Computed values

[GGA-PBEsol] SrScAgTe₂Se [Cmc2₁]: hole mass (harmonic mean over directions) = 0.280 m_e, median energy of the optical transitions = 3.161 eV, energy of mixing from SrScAgTe3 and SrScAgSe3 in the Cmcm structure = 13.15 meV/atom
[rev-vdW-DF2] CoCl₃ [R3̄], isolated sheet, 2 ML: hole mass (harmonic mean over directions) = 2.939 m_e
[r²SCAN+D3(BJ)] TiP₂O₆F₂ [P3̄m1] (remark: doubtful): hole mass (harmonic mean over directions) = 1.918 m_e
[GGA-PBEsol] BNbO4 [F-43m] (remark: doubtful): hole mass (harmonic mean over directions) = 2.060 m_e
[r²SCAN+D3(BJ)] HgZn₄STe₄ [Imm2]: hole mass (harmonic mean over directions) = 0.206 m_e
[rev-vdW-DF2] Al₂Ga₄SeS₅ [Cm]: hole mass (harmonic mean over directions) = 0.415 m_e
[r²SCAN] Fr₂Se [Fm3̄m] (remark: doubtful): hole mass (harmonic mean over directions) = 1.805 m_e
[GGA-PBEsol] Ca₂WO₅ [C2] (remark: doubtful): hole mass (harmonic mean over directions) = 2.330 m_e
[HSE] AgCd₂AlS₄ [Ama2]: hole mass (harmonic mean over directions) = 0.502 m_e
[r²SCAN+rVV10] MnPdO4 [C2/m], sheet, 1 layer (remark: not the ground state; doubtful): hole mass (harmonic mean over directions) = 3.335 m_e
[GGA-PBEsol] Au₃TaSe₂S₂ [Cmm2]: hole mass (harmonic mean over directions) = 0.443 m_e, shear modulus (Hill average) = 19.51 GPa, Young's modulus (Hill average) = 50.12 GPa, highest zone-centre vibration of the computed cell = 368.4 cm⁻¹, energy of mixing from Au3TaSe4 and Au3TaS4 in the P-43m structure = -4.704 meV/atom, Poisson's ratio (Hill average) = 0.284
[LDA+U] CuAsO₂ [P1̄], isolated sheet, 2 ML: hole mass (harmonic mean over directions) = 0.882 m_e
[rVV10] ThOPo [P4/nmm], isolated sheet, 2 ML: hole mass (harmonic mean over directions) = 0.235 m_e
[GGA-PBEsol] Ra₄Mg₄Sb₃PH₄ [P3m1]: hole mass (harmonic mean over directions) = 0.642 m_e, energy of mixing from RaMgPH and RaMgSbH in the P3m1 structure = 5.316 meV/atom
[optPBE-vdW] Ag₃AsS₄ [I4̄2m] (remark: doubtful): hole mass (harmonic mean over directions) = 0.919 m_e
[r²SCAN] CdZn₄Se₂Te₃ [R3m]: hole mass (harmonic mean over directions) = 0.302 m_e
[MS-PBEl] Sr₂ZnNAs [P2₁/m]: hole mass (harmonic mean over directions) = 0.216 m_e
[GGA-PBEsol] Cs₂AgBiI₄Br₂ [I4/mmm]: hole mass (harmonic mean over directions) = 0.306 m_e
[WC] Sr₃As₂ [P3̄m1]: hole mass (harmonic mean over directions) = 0.247 m_e
[r²SCAN] Hg₂Mg₂SSe₃ [Cm]: hole mass (harmonic mean over directions) = 0.216 m_e
[r²SCAN] Al₃InO₆ [Cm]: hole mass (harmonic mean over directions) = 2.974 m_e, energy of mixing from In2O3 and Al2O3 in the C2/m structure = 41.89 meV/atom
[r²SCAN] Cs2AsP2 [C2/m]: hole mass (harmonic mean over directions) = 0.792 m_e
[GGA-PBEsol] Zn₂Cd₂SSeTe₂ [Amm2]: hole mass (harmonic mean over directions) = 0.152 m_e, energy of mixing from Cd4SSeTe2 and Zn4SSeTe2 in the Amm2 structure = 11.86 meV/atom
[optB86b-vdW] GeBi₂S₄ [R3̄m], isolated sheet, 2 ML (remark: doubtful): hole mass (harmonic mean over directions) = 1.281 m_e
[optB88-vdW] AlGa3PAs2Sb [P1]: hole mass (harmonic mean over directions) = 0.082 m_e, energy of mixing from Ga4PAs2Sb and Al4PAs2Sb in the I-4 structure = 3.144 meV/atom
[HISS] SrHN [I4mm] (remark: doubtful): hole mass (harmonic mean over directions) = 0.878 m_e
[vdW-DF3-opt2] Ba2TeH2 [I4/mmm] (remark: doubtful): hole mass (harmonic mean over directions) = 0.802 m_e
[LDA] Sc₂Sb₂Se₃Te₃ [Cm]: hole mass (harmonic mean over directions) = 0.242 m_e
[BLYP] Cs₃H₂F [Immm]: hole mass (harmonic mean over directions) = 1.341 m_e, shear modulus (Hill average) = 8.11 GPa, Young's modulus (Hill average) = 19.83 GPa, Poisson's ratio (Hill average) = 0.223, longitudinal speed of sound in a polycrystal = 2.538 km/s
[HLE16] Sb₄STe₅ [C2/m]: hole mass (harmonic mean over directions) = 0.148 m_e
[r²SCAN+D3(BJ)] Pd₂GeO₆ [C2/m], isolated sheet, 2 ML: hole mass (harmonic mean over directions) = 2.666 m_e
[r²SCAN] Y₂CuS₂Te₂O₁₄ [P1̄] (remark: doubtful): hole mass (harmonic mean over directions) = 7.717 m_e